Calculated properties

film of cobalt(0001) on γ-LiAlO2-type lithium aluminate (100)
functional: r2SCAN+rVV10 with HSE06 band edges
Schottky barrier to the conduction band: 2.83 eV

palladium monosilicide in contact with Ga$_2$AsSb(001)
functional: r2SCAN with HSE06 band edges
remark: this method failed a lab check: a barrier's change between two contacts on one III–V crystal; this method failed a lab check: a barrier's change between two nitrides or other such compounds on Si or Ge
Schottky barrier to the conduction band: 0.16 eV
Schottky barrier to the valence band: 0.25 eV

R-3m PdCoO2(01-12) on Fd-3m C(110)
functional: r2SCAN+rVV10 with HSE06 band edges
remark: this method failed a lab check: a barrier's change between two metals on one substrate
Schottky barrier to the conduction band: 3.65 eV
Schottky barrier to the valence band: 1.65 eV

Cmcm HfSi2(010) on Fm-3m BaSe(100)
functional: r2SCAN+rVV10 with HSE06 band edges
remark: this method failed a lab check: a barrier's change between two metals on one substrate
Schottky barrier to the conduction band: 0.26 eV
Schottky barrier to the valence band: 2.41 eV

indium(001) [I4/mmm]/Ga$_3$PO$_7$(11$\bar{2}$0) [R3m] Schottky contact
functional: r2SCAN+rVV10 with HSE06 band edges
remark: this method failed a lab check: a barrier's change between two metals on one substrate
Schottky barrier to the conduction band: 1.64 eV
Schottky barrier to the valence band: 3.83 eV

Zr$_{0.7}$Si$_{0.3}$O$_2$/SiGe interface
functional: r2SCAN with hybrid band edges
remark: a learned potential made the glass; this method failed its lab check
conduction-edge offset (Zr$_{0.7}$Si$_{0.3}$O$_2$ relative to SiGe): 1.697 eV
valence-edge offset (hole barrier): 3.646 eV

niobium monoboride in contact with gallium nitride (0001)
functional: r2SCAN with HSE06 band edges
remark: this method failed its lab check
Schottky barrier to the conduction band: 0.84 eV
Schottky barrier to the valence band: 2.31 eV

vanadium diantimonide in contact with 4H-SiC(0001)
functional: r2SCAN with HSE06 band edges
remark: this method failed its lab check
Schottky barrier to the conduction band: 1.10 eV
Schottky barrier to the valence band: 2.04 eV

pentatitanium trisilicide in contact with silicon(110), with segregated Ba
functional: r2SCAN with HSE06 band edges
remark: this method failed its lab check
Schottky barrier to the conduction band: 0.17 eV
Schottky barrier to the valence band: 0.94 eV

P substituting for Si at the Mo(110)/4H-SiC(0001) interface, incorporated dose: 1.22x10^14 at/cm2
functional: DFT (r2SCAN)
remark: the cell has a built-in field; a lone dopant may differ; an idealized interface; this method failed its lab check on Si and Ge
electron injection barrier at the contact: 1.56 eV
p-type SBH: 1.04 eV

Be4B on SiGe(001)
functional: r2SCAN with HSE06 band edges
remark: this method failed its lab check
Schottky barrier to the conduction band: 0.89 eV
Schottky barrier to the valence band: 0.15 eV

holmium(0001) [P6$_3$/mmc]/yttrium scandate (110) [Pnma] Schottky contact
functional: r2SCAN+rVV10 with HSE06 band edges
remark: this method failed a lab check: a barrier's change between two metals on one substrate; 4f levels left out
Schottky barrier to the conduction band: 1.60 eV
Schottky barrier to the valence band: 4.71 eV

As substituting for Si at the sevenfold-coordinated CoSi$_2$(001)/Si(001) interface, incorporated dose: 1.69x10^14 at/cm2
functional: DFT (r2SCAN)
remark: an idealized interface; this method failed its lab check
electron injection barrier at the contact: 0.08 eV
p-type SBH: 0.69 eV

Sb in place of Si at the interface of PtSi(001) on Si(001), 0.84×10¹⁴ per cm²
functional: DFT (r2SCAN)
remark: the Fermi level reaches a band edge; an idealized interface; this method failed its lab check
electron injection barrier at the contact: 0.59 eV
p-type SBH: 0.19 eV

Hf$_{0.9}$Mg$_{0.1}$O$_{1.9}$/gallium nitride interface
functional: r2SCAN with hybrid band edges
remark: a learned potential made the glass; this method failed a lab check: barrier for electrons
conduction-edge offset (Hf$_{0.9}$Mg$_{0.1}$O$_{1.9}$ relative to GaN): 1.84 eV

zirconium trialuminide (001) [I4/mmm]/copper cadmium tin sulfide (001) [I$\bar{4}$2m] Schottky contact
functional: r2SCAN+rVV10 with HSE06 band edges
remark: this method failed a lab check: a barrier's change between two metals on one substrate
Schottky barrier to the conduction band: -0.10 eV
Schottky barrier to the valence band: 1.17 eV

trinickel phosphide (110) [I$\bar{4}$]/RbHoS$_2$(10$\bar{1}$4) [R$\bar{3}$m] Schottky contact
functional: r2SCAN+rVV10 with HSE06 band edges
remark: this method failed a lab check: a barrier's change between two metals on one substrate; 4f levels left out
Schottky barrier to the conduction band: 1.19 eV
Schottky barrier to the valence band: 1.96 eV

chromium in contact with zinc selenide (110)
functional: r2SCAN with HSE06 band edges
remark: this method failed a lab check: a barrier's change between two contacts on one III–V crystal; this method failed a lab check: a barrier's change between two nitrides or other such compounds on Si or Ge
Schottky barrier to the conduction band: 0.86 eV
Schottky barrier to the valence band: 1.43 eV
measured: Cr on ZnSe: Schottky barrier for electrons 1.26 eV (Cr/Au contact, vapour-phase-grown ZnSe)

V$_3$S(101) [I$\bar{4}$2m]/indium niobate (010) [P2/c] Schottky contact
functional: r2SCAN+rVV10 with HSE06 band edges
remark: this method failed a lab check: a barrier's change between two metals on one substrate
Schottky barrier to the conduction band: 0.62 eV
Schottky barrier to the valence band: 4.25 eV

titanium diselenide/1L MoSi$_2$N$_4$ junction
functional: r2SCAN+rVV10 with HSE06 band edges
remark: this method failed a lab check: a barrier's change between two contacts, against spectra
Schottky barrier to the conduction band: 1.795 eV
Schottky barrier to the valence band: 0.582 eV

copper(111) [Fm$\bar{3}$m]/Ba$_3$Nb$_2$O$_8$(0001) [R$\bar{3}$m] Schottky contact
functional: r2SCAN+rVV10 with HSE06 band edges
remark: this method failed a lab check: a barrier's change between two metals on one substrate
Schottky barrier to the conduction band: 3.37 eV
Schottky barrier to the valence band: 2.82 eV

Bi(0001) on CeO2(110) (fluorite structure)
functional: r2SCAN+rVV10 with HSE06 band edges
Schottky barrier to the conduction band: 1.08 eV

SiO$_{1.22}$N$_{0.52}$/gallium nitride interface
functional: r2SCAN with hybrid band edges
remark: a learned potential made the glass; this method failed a lab check: barrier for electrons
conduction-edge offset (SiO1.22N0.52 relative to GaN): 3.227 eV

Hf5Ga3 on AlGaN2(000-1)
functional: r2SCAN with HSE06 band edges
remark: this method failed its lab check
Schottky barrier to the conduction band: 1.81 eV
Schottky barrier to the valence band: 2.38 eV